Relaxed structures from a DFT study of interstitial Pt in InAlP2 (P-4m2)

They can include metastable forms and reference structures, such as a clean host or a free molecule. Learned potentials proposed many of the starting structures, and made any amorphous part.

A periodic cell (Al12In12P24Pt, charge +4), relaxed in r2SCAN:
49
Lattice="-4.0164 -8.0328 -5.6938 4.0164 -8.0328 5.6938 -8.0328 4.0164 5.6938" pbc="T T T"
Al -2.033 -10.052 -2.86
Al -6.057 -6.159 -2.943
P -6.089 -4.122 -1.661
P -2.066 -12.036 -1.579
P -2.077 -8.053 -1.555
P -1.993 -4.105 -1.624
P -6.085 -8.041 -1.52
In -4.066 -8.05 -0.012
In -12.001 -4.031 -0.027
In -8.095 -4 0.093
In 0.027 -3.969 0.147
In -4.069 -3.997 0.366
P -0.02 -14.07 1.49
P -4.029 -10.069 1.532
P -0.01 -10.075 1.476
P -4.047 -6.11 1.611
P -8.048 -6.035 1.565
P -0.046 -6.037 1.613
P -8.026 -1.992 1.561
P -0.05 -1.948 1.594
P -4.06 -1.913 1.656
Al -6.02 -10.04 2.844
Al -2.096 -9.817 2.833
Al -10.067 -2.107 2.757
Al -6.07 -6.048 2.879
Al -2.047 -5.994 2.909
Al -6.076 -2.006 2.921
Al -2.031 -2.006 2.911
Pt -0.024 -11.4 3.374
P -5.983 -12.055 4.108
P -6.013 -8.055 4.13
P -2.046 -7.967 4.213
P 2.005 -7.949 4.184
P -6.026 -4.048 4.167
P -2.039 -4.006 4.171
P -6.105 -0.001 4.186
In -8.058 -8.092 5.562
In -8.073 -3.813 5.57
In -4.071 -8.019 5.732
In -0.009 -8.036 5.699
In -0.018 -4.057 5.689
In -4.028 -3.994 5.723
In -4.06 -0.01 5.73
P -0.052 -6.047 7.236
P -4.024 -6.023 7.276
P -4.022 -2.009 7.267
Al -6.012 -1.977 8.539
Al -2.005 -6.048 8.577
Al -5.965 -5.812 8.55

A periodic cell (Al12In12P24Pt, charge -2), relaxed in r2SCAN with forces of up to 0.11 eV/Å left:
49
Lattice="-4.0164 -8.0328 -5.6938 4.0164 -8.0328 5.6938 -8.0328 4.0164 5.6938" pbc="T T T"
Al -6.013 -6.05 -2.86
Al -2.031 -10.017 -2.823
P -5.959 -7.999 -1.582
P -6.036 -4.052 -1.584
P -1.979 -4.015 -1.607
P -1.998 -12.036 -1.548
P -2.048 -8.021 -1.534
In -4 -4.099 -0.069
In -4.053 -8.063 0.024
In -0.025 -8.116 -0.015
In -8.025 -3.98 -0.028
In -8.064 -7.986 0.265
P -4.043 -2.099 1.426
P -0.005 -14.057 1.514
P -4.018 -10.099 1.543
P 0.039 -6.076 1.505
P -8.061 -1.975 1.509
P 0.007 -2.033 1.544
P -0.002 -10.076 1.566
P -3.993 -6.056 1.557
P -8.043 -5.927 1.594
Al -2.016 -10.09 2.842
Al -6.017 -6.09 2.835
Al -1.948 -6.129 2.812
Al -6.085 -2.13 2.836
Al -10.053 -2.014 2.821
Al -5.983 -10.072 2.909
Al 1.997 -6.041 2.894
Al -1.968 -2.163 2.864
Pt -4.013 -1.285 3.784
P -6.118 0.059 4.041
P -6.017 -12.08 4.147
P -5.973 -8.057 4.14
P -2.018 -8.098 4.111
P 2.009 -8.06 4.139
P -1.871 -4.193 4.107
P -6.135 -4.145 4.104
In -4.008 -3.537 5.373
In -0.009 -8.105 5.665
In -7.994 -8.033 5.661
In -3.988 -7.921 5.728
In 0.037 -4.113 5.725
In -8.01 -0.019 5.674
In -8.029 3.996 5.687
P -4.025 -5.801 7.086
P -0.009 -6.106 7.257
P -3.999 -1.999 7.448
Al -5.96 -6.013 8.471
Al -2.098 -5.998 8.471

A periodic cell (Al12In12P24Pt, charge -1, atomic moments summing to 0.3 μB), relaxed in r2SCAN:
49
Lattice="-4.0164 -8.0328 -5.6938 4.0164 -8.0328 5.6938 -8.0328 4.0164 5.6938" pbc="T T T"
Al -6.124 -6.004 -2.883
Al -2.044 -6.029 -2.864
Pt -4.043 -8.941 -2.215
P -2.007 -12.094 -1.558
P -6.2 -7.988 -1.602
P -1.923 -7.983 -1.557
P -6.083 -4.02 -1.566
P -2.071 -4.031 -1.581
In -4.063 -11.94 -0.079
In -0.033 -12.103 0.02
In -8.081 -4.013 -0.01
In -4.07 -3.978 -0.039
In -0.015 -8.072 0.078
In -4.067 -7.957 0.194
P -0.052 -2.113 1.402
P -8.053 -6.018 1.543
P -8.08 -2 1.528
P -4.104 -1.986 1.508
P -0.058 -14.112 1.55
P -0.044 -10.093 1.572
P -4.065 -10.041 1.608
P -0.037 -6.05 1.59
P -4.073 -5.924 1.594
Al -10.021 -6.097 2.826
Al -2.124 -2.056 2.797
Al -6.084 -2.009 2.831
Al 1.962 -10.055 2.85
Al -6.075 -10.041 2.867
Al -2.047 -10.049 2.866
Al 1.977 -6.052 2.86
Al -6.086 -5.998 2.879
Al -2.052 -6.021 2.857
P -6.069 -12.051 4.131
P 1.943 -8.054 4.122
P -6.072 -8.022 4.14
P -2.057 -8.029 4.121
P -2.092 -4.028 4.128
P -6.046 -0.004 4.113
P -6.079 -3.997 4.164
In -8.075 -0.147 5.617
In 3.962 -8.084 5.659
In -4.053 -8.027 5.683
In -0.053 -7.987 5.684
In -4.063 -4.035 5.702
In -4.086 -0.011 5.737
P -0.069 -5.95 7.18
P -4.065 -6.033 7.254
P -4.058 -2.025 7.257
Al -2.038 -6.016 8.521

A periodic cell (Al12In12P24Pt, charge +1, atomic moments summing to 0.6 μB), relaxed in r2SCAN with forces of up to 0.15 eV/Å left:
49
Lattice="-4.0164 -8.0328 -5.6938 4.0164 -8.0328 5.6938 -8.0328 4.0164 5.6938" pbc="T T T"
Al -6.072 -6.133 -2.902
Al -2.034 -6.027 -2.859
Al -2.038 -10.039 -2.82
P -2.04 -12.05 -1.557
P -6.237 -4.196 -1.557
P -1.976 -4.001 -1.603
P -6.061 -8.048 -1.515
P -2.037 -8.023 -1.546
In -4.042 -8.052 -0.009
In -8.135 -3.999 0.108
In -0.012 -3.949 0.081
In -3.946 -4.043 0.292
P -0.022 -14.053 1.534
P -4.041 -10.069 1.531
P 0.06 -10.009 1.454
P -4.041 -6.108 1.622
P -8.067 -6.035 1.593
P -0.03 -5.991 1.578
P -8.048 -1.977 1.576
P -4.032 -1.956 1.642
P -0.031 -1.949 1.589
Al -6.035 -10.053 2.847
Al -2.047 -9.858 2.753
Al 2.001 -6.011 2.848
Al -6.069 -6.038 2.886
Al -2.02 -5.998 2.889
Al -6.059 -1.99 2.89
Al -2.016 -1.998 2.9
Pt -0.252 -11.356 3.493
P -6.029 -12.059 4.135
P -6.03 -8.058 4.135
P 2.003 -8.015 4.129
P -6.026 -4.013 4.143
P -2.045 -7.984 4.157
P -2.018 -4.003 4.156
P -6.077 0.013 4.175
In -0.012 -8.096 5.649
In -8.05 -8.043 5.644
In -4.048 -8.015 5.705
In -0.007 -4.068 5.702
In -4.021 -3.997 5.703
In -8.043 -3.894 5.653
In -4.057 0.008 5.716
P -0.034 -6.091 7.21
P -3.986 -6.006 7.231
P -4.031 -2 7.254
Al -5.966 -5.962 8.513
Al -2.002 -6.038 8.544
In -4.023 -4.002 11.368

A periodic cell (Al12In12P24Pt, charge +2), relaxed in r2SCAN with forces of up to 0.24 eV/Å left:
49
Lattice="-4.0164 -8.0328 -5.6938 4.0164 -8.0328 5.6938 -8.0328 4.0164 5.6938" pbc="T T T"
Al -6.048 -5.992 -2.848
P -2.122 -8.042 -1.657
P -2.084 -12.005 -1.584
P -6.014 -8.019 -1.598
P -6.055 -4.013 -1.535
P -2.044 -4.037 -1.543
In -8.006 -8.005 -0.044
In -4.048 -8.048 -0.006
In -11.985 -4.013 0.019
In -8.061 -4.008 -0.001
In -4.05 -3.999 0.002
P -0.04 -13.987 1.515
P -4.011 -10.035 1.543
P -8.058 -6.023 1.521
P -4.041 -6.03 1.496
P -8.055 -2.001 1.538
P -4.032 -2.003 1.534
P -0.049 -2.035 1.519
P -0.173 -5.805 1.613
P -0.012 -10.112 1.668
Pt 0.55 -7.832 2.153
Al -6.006 -10.028 2.833
Al -10.081 -6.039 2.751
Al -6.032 -6.041 2.765
Al -10.059 -1.973 2.784
Al -6.037 -1.993 2.794
Al -2.05 -2.005 2.84
Al -2.072 -10.041 2.902
Al -2.164 -5.975 2.931
P -5.951 -4.029 4.032
P -6.033 -12.038 4.114
P -6.005 -8.011 4.099
P -5.988 -0.002 4.094
P -2.041 -8.008 4.161
P 1.969 -8.022 4.178
P -2.063 -3.97 4.181
In -8.052 -4.187 5.302
In -8.007 0.061 5.55
In -8.039 -8.016 5.552
In -4.042 -8.024 5.708
In -0.048 -8.006 5.75
In -4.065 -3.995 5.735
In -0.049 -4.007 5.703
P -4.004 -6.016 7.244
P -3.97 -1.961 7.217
P -0.008 -5.991 7.251
Al -5.958 -6.091 8.533
Al -2.003 -6.013 8.53
Al -5.876 -1.957 8.558

A periodic cell (Al12In12P24Pt, charge +1, atomic moments summing to 0.6 μB), relaxed in r2SCAN with forces of up to 0.15 eV/Å left:
49
Lattice="-4.0164 -8.0328 -5.6938 4.0164 -8.0328 5.6938 -8.0328 4.0164 5.6938" pbc="T T T"
Al -2.037 -10.051 -2.867
Al -6.053 -6.048 -2.935
P -2.028 -12.043 -1.568
P -6.071 -8.003 -1.587
P -2.004 -8.022 -1.607
P -1.946 -4.008 -1.623
In -4.049 -3.906 -0.351
In -4.042 -8.042 -0.137
In -0.026 -12.049 -0.017
In -0.081 -8.009 0.031
In -8.025 -4.027 -0.004
In -0.007 -3.997 0.031
P -0.015 -14.062 1.517
P -4.048 -10.002 1.49
P -0.002 -10.041 1.529
P -8.081 -6.039 1.528
P -8.064 -2.001 1.507
P -0.023 -1.982 1.544
P -4.003 -6.222 1.634
P -0.007 -6.006 1.561
P -4.029 -1.848 1.619
Pt -4.625 -4.064 2.165
Al -6.023 -10.037 2.83
Al -2.045 -10.021 2.757
Al -10.058 -2.01 2.787
Al -6.117 -1.949 2.841
Al -6.129 -6.083 2.851
Al -1.985 -6.036 2.88
Al -1.998 -1.984 2.859
P -2.117 -12.045 3.997
P -6.003 -12.055 4.107
P -2.033 -8.066 4.111
P 2.042 -8.035 4.093
P -2.024 -4.005 4.138
P -6.044 -8.054 4.154
P -6.047 -4.018 4.201
P -6.053 0.012 4.167
In 0.001 -8.019 5.559
In -4.024 -8.022 5.674
In -4.01 -4.003 5.733
In -0.014 -4.019 5.682
In -4.031 -0.013 5.686
P -0.029 -6.065 7.192
P -3.998 -6.032 7.223
P -4.017 -1.991 7.251
Al -6.006 -6.005 8.483
Al -2.007 -6.04 8.528
Al -6.019 -1.995 8.53
In -3.991 -4.016 11.351

A periodic cell (Al12In12P24Pt, charge +1, atomic moments summing to 0.6 μB), relaxed in r2SCAN with forces of up to 0.17 eV/Å left:
49
Lattice="-4.0164 -8.0328 -5.6938 4.0164 -8.0328 5.6938 -8.0328 4.0164 5.6938" pbc="T T T"
Al -6.009 -6.066 -2.838
P -5.994 -8.082 -1.577
P -2.055 -8.076 -1.596
P -2.024 -12.055 -1.535
P -6.007 -4.07 -1.543
P -1.999 -4.09 -1.536
In -7.981 -8.069 -0.015
In -4.018 -8.083 0.01
In -8 -4.071 0.01
In -4.012 -4.06 0.007
In -11.892 -4.082 0.089
P -0.08 -10.155 1.501
P -4.015 -10.086 1.548
P -4.016 -6.072 1.539
P -0.053 -6.064 1.548
P 0.02 -14.075 1.567
P -8.026 -6.077 1.551
P -8.017 -2.065 1.557
P -4.005 -2.074 1.566
P 0.004 -2.113 1.561
Pt 0.923 -8.163 2.499
Al -5.998 -10.084 2.844
Al -10.031 -6.071 2.827
Al -6.011 -6.075 2.821
Al -6.008 -2.064 2.838
Al -10.021 -2.046 2.833
Al -2.037 -10.111 2.86
Al -2.047 -6.063 2.871
Al -2.009 -2.073 2.864
P -5.986 -12.091 4.143
P -5.972 -8.076 4.114
P -1.976 -8.092 4.14
P -5.983 -4.072 4.111
P -5.978 -0.065 4.135
P -2.025 -4.067 4.167
P 2.054 -7.874 4.421
In -8.043 -4.102 5.527
In -7.985 -8.152 5.593
In -7.985 -0.053 5.634
In -3.973 -8.116 5.681
In -4.035 -4.068 5.739
In -0.02 -4.064 5.711
In -0.046 -8.053 5.812
P -3.94 -6.114 7.227
P -3.968 -2.026 7.237
P 0.002 -6.028 7.298
Al -5.965 -6.271 8.404
Al -5.954 -1.924 8.496
Al -1.983 -6.075 8.575

A periodic cell (Al12In12P24Pt), relaxed in r2SCAN with forces of up to 0.19 eV/Å left:
49
Lattice="-4.0164 -8.0328 -5.6938 4.0164 -8.0328 5.6938 -8.0328 4.0164 5.6938" pbc="T T T"
Al -2.085 -10.008 -2.891
Al -6.067 -6.045 -2.832
Al -2.036 -6.027 -2.834
P -2.158 -12.095 -1.584
P -6.042 -8.059 -1.569
P -2.052 -8.031 -1.567
P -6.038 -4.013 -1.573
P -2.038 -4.017 -1.567
In -8.058 -3.866 -0.064
In -4.043 -8.029 -0.008
In -0.034 -4.063 -0.008
In -4.037 -4.012 -0.008
In -0.036 -12.094 0.168
P -8.082 -5.928 1.39
P -0.044 -6.08 1.515
P -4.018 -6.019 1.53
P -4.043 -2.008 1.543
P -0.054 -2.037 1.508
P -0.035 -14.128 1.584
P -4.035 -10.024 1.556
P -0.031 -10.021 1.591
P -8.054 -1.97 1.582
Al -6.045 -10.026 2.843
Al -5.993 -5.965 2.823
Al -2.025 -6.038 2.845
Al 1.952 -6.044 2.82
Al -6.036 -2.002 2.847
Al -2.032 -2.03 2.832
Al -2.038 -10.022 2.864
Al 1.979 -10.031 2.867
Pt -8.011 -7.285 3.354
P -6.061 -12.034 4.123
P 1.978 -8.03 4.14
P -6.017 -3.989 4.135
P -2.018 -4.028 4.138
P -6.074 -0.003 4.119
P -5.909 -8.078 4.168
P -2.043 -8.024 4.169
In -8.054 -4.074 5.638
In -4.051 0.04 5.636
In 3.989 -8.062 5.673
In -0.016 -8.027 5.695
In -4.023 -3.967 5.691
In -3.994 -7.96 5.797
In -0.052 -4.009 5.758
P -4.046 -1.954 7.235
P -4.043 -5.95 7.282
P -0.038 -6.036 7.269
Al -2.037 -6.018 8.562

A periodic cell (Al12In12P24Pt, charge -1, atomic moments summing to 0.4 μB), relaxed in r2SCAN with forces of up to 0.15 eV/Å left:
49
Lattice="-4.0164 -8.0328 -5.6938 4.0164 -8.0328 5.6938 -8.0328 4.0164 5.6938" pbc="T T T"
Al -5.996 -5.962 -2.816
P -1.957 -12.094 -1.566
P -5.972 -8.004 -1.567
P -1.941 -8.025 -1.562
P -6.044 -3.972 -1.502
P -1.993 -3.994 -1.546
In -3.963 -12.052 -0.007
In -7.983 -8.02 -0.029
In -3.955 -8.013 -0.024
In -4.003 -4.004 0.001
In -8.058 -4.013 0.074
In -0.62 0.049 0.522
P -0.002 -5.938 1.446
P 0.013 -10.085 1.472
P -3.942 -10.018 1.507
P -3.964 -6.018 1.547
P -7.981 -6.043 1.569
P -7.986 -1.981 1.576
P -3.965 -2.026 1.586
P 0.069 -13.921 1.673
P 0.075 -2.079 1.692
Al -5.953 -10.041 2.788
Al -1.952 -10.031 2.839
Al -5.967 -6.029 2.841
Al -1.942 -6.019 2.834
Al -9.956 -6.048 2.901
Al -9.961 -1.982 2.893
Al -5.98 -2.012 2.857
Al -1.956 -2.022 2.886
P 1.716 -8.031 3.789
P -5.86 -12.021 4.039
P -5.969 -8.048 4.104
P -1.902 -8.028 4.137
P -5.997 -4.024 4.132
P -5.972 0.012 4.114
P -1.967 -4.032 4.154
In -7.979 -8.072 5.637
In -3.941 -8.075 5.625
In -7.996 0.134 5.632
In -7.988 -4.003 5.715
In -3.981 -4.03 5.67
In 0.142 -8.037 5.768
P -3.956 -6.054 7.179
P 0.055 -6.007 7.241
P -3.966 -1.998 7.196
Al -6.005 -6.097 8.441
Al -6.028 -1.958 8.412
Al -1.949 -6.008 8.524
Pt -4.064 -4.589 9.475

A periodic cell (Al12In12P24Pt, charge -1, atomic moments summing to 0.4 μB), relaxed in r2SCAN with forces of up to 0.12 eV/Å left:
49
Lattice="-4.0164 -8.0328 -5.6938 4.0164 -8.0328 5.6938 -8.0328 4.0164 5.6938" pbc="T T T"
Al -2.013 -6.084 -2.85
Al -6.007 -6.065 -2.819
P -1.926 -12.056 -1.577
P -6.038 -8.072 -1.572
P -2.02 -8.087 -1.583
P -2.026 -4.086 -1.574
P -6.02 -4.046 -1.573
In -4.028 -8.005 -0.053
In -0.012 -12.118 0.041
In -8.021 -4.044 -0.022
In -4.022 -3.944 -0.003
In -4.037 -11.978 0.23
P -0.025 -6.141 1.426
P -4.038 -1.863 1.419
P -8.051 -6.051 1.521
P -4.078 -6.007 1.485
P -0.002 -14.139 1.554
P 0.01 -10.099 1.562
P -4.03 -9.942 1.592
P -8.039 -2.056 1.554
P -0.019 -2.101 1.552
Al -2.003 -10.089 2.841
Al -10.046 -6.072 2.83
Al -2.103 -6.126 2.78
Al -6.051 -6.05 2.822
Al -5.986 -2.019 2.79
Al -2.086 -2.011 2.781
Al -6.048 -10.038 2.87
Pt 0.007 -5.221 3.694
P -6.025 -12.063 4.133
P 2.097 -8.158 4.11
P -2.09 -8.105 4.098
P -6.004 -4.039 4.092
P -2.114 -4.003 4.051
P -6.027 -0.038 4.128
P -6.055 -8.04 4.157
In -0.001 -7.744 5.48
In -8.022 -4.145 5.627
In -4.035 -8.107 5.686
In -4.014 -4.071 5.686
In -8.042 -0.081 5.661
In -4.02 -0.03 5.676
In -8.009 3.916 5.715
P -4.007 -6.082 7.223
P -3.989 -2.046 7.212
P -0.004 -6.026 7.355
Al -5.999 -6.12 8.526
Al -5.952 -2.145 8.511
Al -2.029 -6.058 8.566

A periodic cell (Al24In24P48Pt, charge -1, atomic moments summing to 0.4 μB), relaxed in r2SCAN:
97
Lattice="0 8.0328 11.3876 8.0328 -12.0491 0 8.0328 12.0491 0" pbc="T T T"
In 8.042 -4.002 0.019
In 12.049 -3.99 0.014
In 11.976 0.013 0.038
In 12.05 4.015 0.003
In 3.707 0.008 0.234
P 8.028 -6.02 1.547
P 8.061 2.011 1.54
P 8.025 6.031 1.54
P 7.992 -9.951 1.56
P 4.105 -2.103 1.586
P 8.06 -1.985 1.551
P 12.036 -1.994 1.57
P 12.038 2.021 1.568
P 4.099 2.118 1.589
P 12.04 6.013 1.558
P 4.01 6.053 1.559
P 7.984 9.956 1.563
Pt 1.23 -0.004 1.952
Al 14.059 2.034 2.838
Al 10.026 6.016 2.847
Al 6.022 10.032 2.847
Al 6.021 -6.025 2.85
Al 10.032 -5.994 2.852
Al 6.082 -2.028 2.862
Al 10.042 -1.99 2.86
Al 6.084 2.046 2.852
Al 10.038 2.014 2.856
Al 2.082 2.099 2.869
Al 6.024 6.044 2.85
Al 10.128 9.963 2.867
P 6.054 0.011 4.121
P 14.102 0.013 4.128
P 6.035 -4.028 4.166
P 10.036 -3.996 4.157
P 10.061 0.012 4.154
P 6.046 4.04 4.155
P 10.017 4.02 4.152
P 14.032 4.026 4.155
P 2.002 4.073 4.178
P 6.011 8.036 4.162
P 10.031 7.995 4.181
P 2.021 0.011 4.263
In 8.039 -4.014 5.72
In 4.077 0.013 5.706
In 8.045 0.018 5.69
In 12.101 0.02 5.672
In 4.032 4.027 5.691
In 8.028 4.049 5.734
In 12.028 4.024 5.7
In 16.04 4.017 5.696
In 4.013 8.036 5.716
In 8.013 8.045 5.717
In 12.05 8.033 5.705
In 8.032 12.046 5.759
P 8.016 -1.987 7.244
P 4.029 2.024 7.244
P 8.037 2.014 7.25
P 12.05 2.016 7.241
P 4.028 6.016 7.239
P 12.014 6.023 7.249
P 12.026 10.049 7.242
P 4.029 10.072 7.221
P 8.01 -6.03 7.251
P 7.999 6.051 7.286
P 7.984 10.025 7.292
P 8.022 14.083 7.267
Al 5.995 -1.973 8.519
Al 10.055 -1.979 8.488
Al 6.028 2.031 8.538
Al 10.047 2.019 8.54
Al 2.016 6.01 8.493
Al 14.021 6.004 8.522
Al 10.012 10.045 8.543
Al 6.016 14.068 8.54
Al 10.046 14.067 8.534
Al 10.014 6.04 8.556
Al 5.99 6.077 8.597
Al 5.981 9.996 8.596
P 2.023 8.04 9.691
P 6.02 0.022 9.825
P 10.065 0.009 9.822
P 2.035 4.024 9.828
P 6.052 4.027 9.833
P 10.046 4.024 9.84
P 14.043 4.017 9.835
P 13.921 8.043 9.776
P 6.036 12.056 9.82
P 10.046 12.058 9.828
P 5.837 8.035 9.949
P 9.988 8.043 9.851
In 7.956 -4.016 11.12
In 8.046 0.014 11.36
In 4.053 3.99 11.379
In 7.929 8.044 11.365
In 4.049 12.092 11.38
In 8.035 12.054 11.386
In 8.044 16.063 11.356

A periodic cell (Al24In24P48Pt, charge -1, atomic moments summing to 0.4 μB), relaxed in r2SCAN:
97
Lattice="0 8.0328 11.3876 8.0328 -12.0491 0 8.0328 12.0491 0" pbc="T T T"
In 12.053 -3.995 0.007
In 7.989 -0.007 0.044
In 0.103 0.008 0.122
In 3.357 0.032 0.555
P 8.028 -6.021 1.54
P 12.05 -1.981 1.542
P 12.05 2.009 1.518
P 4.017 6.039 1.54
P 8.037 6.014 1.539
P 12.043 6.057 1.517
P 8.023 -9.983 1.581
P 8.028 -2.018 1.566
P 8.049 2.024 1.555
P 4.05 2.17 1.633
P 8.036 9.998 1.581
P 4.027 -2.117 1.692
Al 6.008 -6.014 2.826
Al 10.037 -6.011 2.837
Al 10.044 -1.993 2.836
Al 10.061 2.02 2.827
Al 14.035 2.028 2.827
Al 6.028 6.035 2.837
Al 10.05 6.027 2.836
Al 6.021 10.039 2.842
Al 6.047 -2.027 2.894
Al 6.057 2.041 2.859
Al 2.014 2.059 2.858
Al 10.033 10.001 2.904
P 10.036 -4.001 4.122
P 2.021 0.02 4.121
P 6.012 0.02 4.119
P 10.051 0.02 4.122
P 14.067 0.016 4.112
P 6.044 4.039 4.149
P 10.065 4.016 4.122
P 14.022 4.022 4.114
P 6.028 8.038 4.136
P 6.044 -4.04 4.17
P 1.996 4.051 4.16
P 10.02 7.993 4.187
In 8.02 0.04 5.649
In 8.052 -4.027 5.715
In 4.013 -0.005 5.693
In 12.066 0.024 5.67
In 4.025 3.992 5.671
In 8.064 4.028 5.675
In 12.05 4.046 5.703
In 16.02 4.012 5.656
In 4.009 8.048 5.665
In 8.015 8.017 5.723
In 12.053 8.024 5.698
In 8.052 12.069 5.665
P 8.015 -6.069 7.202
P 7.998 -1.958 7.177
P 4.021 2.002 7.243
P 8.045 2.021 7.227
P 12.049 2.028 7.235
P 4.04 6.031 7.187
P 8.053 5.995 7.23
P 12.053 10.034 7.248
P 4.026 10.069 7.204
P 8.051 10.073 7.201
P 8.024 14.064 7.223
P 12.061 6.037 7.274
Al 10.011 -1.95 8.445
Al 6.035 -2.02 8.541
Al 6.037 2.011 8.529
Al 10.042 2.026 8.536
Al 2 5.957 8.473
Al 6.049 6.029 8.534
Al 10.037 6.041 8.545
Al 10.033 10.033 8.53
Al 6.048 10.052 8.499
Al 10.029 14.044 8.523
Al 6.025 14.075 8.529
Al 14.082 6.053 8.554
Pt 3.938 7.461 9.517
P 1.687 8.04 9.522
P 6.165 8.056 9.721
P 6.023 0.002 9.819
P 10.039 0.013 9.815
P 1.996 3.987 9.82
P 6.041 4.011 9.821
P 10.049 4.03 9.837
P 14.054 4.029 9.832
P 10.046 12.044 9.818
P 6.036 12.064 9.805
P 10.007 8.04 9.852
P 14.122 8.045 9.877
In 4.021 4.082 11.347
In 12.062 8.045 11.341
In 4.029 12.078 11.344
In 8.028 0.01 11.37
In 8.033 4.021 11.383
In 8.034 12.046 11.368
In 12.05 12.072 11.381
In 8.027 16.057 11.381

A periodic cell (Al12In12P24Pt, charge -2), relaxed in r2SCAN with forces of up to 0.14 eV/Å left:
49
Lattice="-4.0164 -8.0328 -5.6938 4.0164 -8.0328 5.6938 -8.0328 4.0164 5.6938" pbc="T T T"
Al -2.029 -10.074 -2.803
Al -6.077 -5.954 -2.834
Al -2.032 -6.008 -2.782
P -6.029 -7.993 -1.581
P -2.041 -12.096 -1.547
P -2.061 -8.044 -1.538
P -6.11 -3.969 -1.515
P -2.045 -4.009 -1.514
In -8.022 -7.986 -0.039
In -4.074 -8.021 0.035
In -0.058 -8.041 0.015
In -8.134 -4.014 0.01
In -0.034 -3.976 0.017
In -4.092 -3.886 -0.013
In -0.367 0.05 0.238
P -4.113 -10.074 1.519
P -0.108 -10.069 1.5
P -4.082 -5.957 1.5
P -0.072 -6.002 1.516
P 0 -13.947 1.646
P -8.06 -6.025 1.582
P -0.014 -2.052 1.636
P -8.071 -2.032 1.61
P -4.095 -2.07 1.717
Al 1.933 -10.122 2.775
Al -2.104 -10.046 2.824
Al -2.092 -6.02 2.807
Al -6.078 -10.077 2.879
Al -6.035 -6.024 2.857
Al -6.093 -2.025 2.928
Al -2.046 -2.036 2.9
P 2.4 -8.04 3.668
Pt 0.141 -8.563 3.872
P -2.11 -8.039 4.007
P -5.979 -8.045 4.143
P -2.054 -4.06 4.157
P -6.072 -4.039 4.198
P -6.071 0.028 4.168
P -6.225 -12.005 4.306
In -8.019 -8.064 5.642
In -3.925 -8.099 5.716
In -0.056 -4.061 5.689
In -4.044 -4.049 5.741
In 0.792 -7.974 6.33
P -4.063 -6.104 7.22
P -4.009 -1.953 7.178
P -0.137 -5.881 7.413
Al -6.05 -1.974 8.42
Al -2.147 -5.939 8.639

A periodic cell (Al12In12P24Pt, charge -2), relaxed in r2SCAN with forces of up to 0.11 eV/Å left:
49
Lattice="-4.0164 -8.0328 -5.6938 4.0164 -8.0328 5.6938 -8.0328 4.0164 5.6938" pbc="T T T"
Al -6.131 -6.126 -2.86
Al -2.012 -6.157 -2.828
Pt -4.063 -5.273 -1.916
P -2.061 -12.089 -1.585
P -1.915 -8.184 -1.582
P -6.183 -8.138 -1.589
P -1.982 -3.961 -1.582
In -4.053 -7.522 -0.329
In -0.052 -12.101 -0.032
In -4.029 -11.915 0.036
In -0.006 -8.105 0.034
In -8.05 -4.015 -0.016
In -0.077 -4.024 0.025
In -4.081 -3.946 0.264
P -0.066 -14.126 1.423
P -4.067 -9.794 1.39
P -8.038 -6.055 1.509
P -0.047 -6.058 1.546
P -8.069 -2.01 1.546
P -0.053 -10.101 1.56
P -0.024 -2.018 1.559
P -4.073 -1.887 1.596
P -4.04 -5.994 1.752
Al -5.998 -10.008 2.778
Al -2.144 -9.993 2.777
Al 1.973 -10.044 2.835
Al -10.028 -6.102 2.814
Al 1.957 -6.052 2.844
Al -2.047 -2.052 2.838
Al -6.078 -6.02 2.893
Al -2.011 -6.035 2.912
Al -6.092 -1.967 2.874
P -2.147 -11.967 4.04
P -6.035 -12.027 4.087
P -6.065 -8.039 4.138
P -2.045 -8.043 4.148
P 1.955 -8.046 4.112
P -2 -4.019 4.142
P -6.056 -3.986 4.15
P -6.105 0.032 4.159
In -4.056 -8.032 5.689
In -0.036 -7.973 5.666
In -4.019 -3.997 5.664
In -4.085 -0.062 5.684
P -4.066 -6.004 7.211
P -0.073 -5.969 7.203
P -4.06 -2.025 7.264
Al -2.064 -6.01 8.516
In -4.041 -4.078 11.317
